[r2SCAN] tetragonal VNi2Si2 (#139): formation energy = -0.4 eV/atom
[PET-OMat-S (machine-learned potential)] tetragonal InSn (#123): formation energy = 0.0 eV/atom